Calculated properties

RPBE run on single Cu adatom on the W(110) surface whose outermost layer is one-quarter Co (remark: the same calculation in r2SCAN+rVV10 missed its lab check on metal adatoms; the added element's arrangement is assumed) finished: adatom binding energy relative to the free atom (negative = bound) = -3.165 eV
GGA-PBEsol run on elemental rhodium in Fm-3m, cubic, step edge parallel to [011] between (100) terraces, 1 ML high, unreconstructed (remark: the same calculation in r2SCAN+rVV10 missed its lab check) finished: formation energy per unit step length extrapolated to the non-interacting step limit from terrace widths between 4.0 and 14.7 Å = 83.0 meV/Å
DD-RSH-CAM run on ordered Ga0.125Al0.875N in Cm, monoclinic, Co incorporated on the Al sublattice (Co_Al), chemically ordered alloy, 2a site, 4 N neighbors, mean bond length 1.90 Å (remark: this method missed its lab check on levels) finished: emission bandwidth at 300 K for electron capture by a center of charge 0 = 0.63 eV
HSE06 on r2SCAN+rVV10 geometries run on indium-doped wurtzite Al0.75Sc0.25N (12.5% of cation sites), stress-free, single Al30Sc12In6N48 special quasirandom structure, lowest-barrier path found without constraints for polarization reversal in 48 formula units (remark: not checked against measurements) finished: polarization switching barrier = 77.4 meV per formula unit
r2SCAN-D4//ωB97X-D3(BJ) run on electron-induced heterolytic cleavage NBr2 → NBr⁺ + Br⁻ in the gas phase (remark: not checked against measurements) finished: thermochemical onset at 0 K = 8.93 eV
r2SCAN+rVV10 run on vitreous GeO2, reaction Ge-O + H2 → Ge-H + H-O of one molecule with one Ge-O bond, pre-reaction complex at a representative 1.75 Å Ge–O bond, attacked Ge coordinated by 4 O, leaving O by 2 Ge at 132° to that bond (remark: a learned potential made the glass) finished: Ge–O distance (attacked atom to leaving atom) = 1.75 angstrom, separation between the Ge under attack and the incoming molecule's attacking H = 4.67 angstrom, distance between the attacking H of the molecule and the transferred H = 0.74 angstrom, O(leaving)–H(transferred) distance = 4.22 angstrom
r²SCAN run on a-InGaZnO4 model prepared by cooling at 270 K/ps, Ga atom (neighbours O at 1.82, 1.87 and 1.91 Å; H at 1.55 Å; nearest metal Ga at 3.12 Å; 1.55 Å from the defect) at an O vacancy holding one H (charge -1; as H on metal; the missing O was bonded to 1 In, 1 Ga and 2 Zn; nearest metals Ga at 1.9 Å, Zn at 2.4 Å, Zn at 2.5 Å, In at 2.9 Å and Ga at 3.4 Å) (remark: not checked against measurements; a learned potential made the glass; it may ionize in a larger cell; metals trap two of the electrons, and in HSE06 such forms are almost never as stable as charge +1; without the cell's charged background, about 0.2 eV higher per unit of positive charge; with the core hole its sign may differ) finished: initial-state Ga 1s core-level shift (CLS) from the mean Ga binding energy in the defect-free film = 0.14 eV, initial-state Ga 1s core-level binding energy shift relative to the same atom in the defect-free structure = -0.03 eV
ωB97M-V/SMD//B3LYP-D4 with 12 explicit outer waters run on aqueous half-reaction [PtCl3(OH)(H2O)2] + 2 e⁻ ⇌ [PtCl3(OH)]²⁻ + 2 H2O (remark: the method's mean absolute error on like measurements is 0.19 V) finished: standard-state reduction potential referenced to SHE = 0.83 V
RPBE ΔSCF on r2SCAN+rVV10 geometries run on RuAl(110) (clean surface), surface Ru atom (bonded to 6 Al and 4 Ru, and to Cl of the adsorbate; level with the adsorbate-free surface's top heavy atom; one of 2 alike) beside reacted NbCl5 (split into Cl3Nb (on Al and Ru) and 2 × Cl (on Al and Ru)), adsorbed at a surface density of 1.00 × 10¹⁴ per cm² (remark: its lab check passed, but had no case like this; its calibration, in a metal, may not carry over; other products may be lower) finished: Fermi-referenced Ru 3d5/2 XPS binding energy calibrated to a single measured peak = 278.70 eV
detailed balance with unit sticking on optB88-vdW//rev-vdW-DF2 run on SiCl3CH3 on Si-terminated Mo5Si3(110) (remark: the same calculation in rev-vdW-DF2 missed its lab check on binding energies) finished: log10(kd/s⁻¹) for desorption at 200 °C = 11.0, log10(kd/s⁻¹) for desorption at 300 °C = 11.8, log10(kd/s⁻¹) for desorption at 400 °C = 12.3
transition-state theory on rev-vdW-DF2//r2SCAN+rVV10 run on methylated amorphous SiO2 with 2.8 Si-CH3/nm² and 1.4 OH/nm² (model of SiOCH), reaction O-H* + Hf(NMe2)4 → O-Hf(NMe2)3* + HNMe2 (Hf(NMe2)4 = tetrakis(dimethylamido)hafnium) at a full inhibitor layer of (dimethylamino)trimethylsilane (bound by SiMe3(NMe2) + H* → SiC3H9* + C2H7N; 0.7 per nm²), 1.45 nm² surface unit cell, gas-phase pressure of 10 Pa (remark: not checked against measurements; from a constrained structure, not a true saddle; one patch of a glass that a learned potential made; the slab may have a lower form; the top may be a constrained point on the way into the layer; with estimated vibrations) finished: log10 of the net turnover frequency in s⁻¹ at 150 °C, neglecting competing reactions = -4.8, log10 of the net turnover frequency in s⁻¹ at 250 °C, neglecting competing reactions = -4.9, log10 of the net turnover frequency in s⁻¹ at 350 °C, neglecting competing reactions = -5.0
rev-vdW-DF2 run on AlH3F adsorbed on the Ir(111) surface (remark: a bond is so stretched that an adsorbate may be little more than its pieces) finished: q_Bader(ads) = 0.91 e, adsorption-induced work function shift Δφ for a surface area of 1.03 nm² per adsorbate = 0.10 eV, largest harmonic frequency of the adsorbed species = 1997 cm^-1
r2SCAN+rVV10 run on lone bismuth adatom on suspended monolayer 1H-MoTe2 with a molybdenum monovacancy, at its final position after adsorption finished: Bader charge of Bi = 0.45 e, Hirshfeld magnetic moment of Bi = 0.01 Bohr magnetons, spin moment of the whole cell (N↑ − N↓) = 1 Bohr magnetons, r_min(Bi–Te) = 2.83 angstrom
HSE06 ΔSCF on r2SCAN+rVV10 geometries run on AlN(10-10) (clean surface), C atom (in C2H6Al; bonded to 3 H and Al, and to Al of the surface) of reacted AlMe3 (split into C2H6Al (on Al and N) and CH3 (on Al)), adsorbed at a surface density of 1.08 × 10¹⁴ per cm² (remark: its lab check passed, but had no case like this; other products may be lower) finished: C 1s XPS binding energy referred to the vacuum level of the surface before adsorption and calibrated to a single measured peak = 288.96 eV
ωB97M-V//ωB97X-D3(BJ) run on gas-phase dissociation TiF4(PMe3)⁻ → TiF4⁻ + PMe3 (remark: not checked against measurements) finished: dissociation energy at 0 K = 0.21 eV
RPBE//r2SCAN+rVV10 run on otherwise clean Si(001)-(2×1) with one Sn substituent in the nearest equivalent top site unbonded to the site, reaction Cl* + H* → HCl(g) (recombinative desorption) at the two atoms of one dimer (Si-Cl and Si-H), 2.36 nm² supercell (remark: not checked against measurements) finished: reaction energy with products at infinite separation = 2.27 eV